Computed values

compound, system, theory, shortest nonbonded distance from adsorbate Ge to surface Al [Å], largest change in Ge-H bond length on adsorption [Å]
"GeH4/Al(111), clean surface", "coverage 0.91 per nm², intact", r2SCAN+rVV10, 4.12, 0.005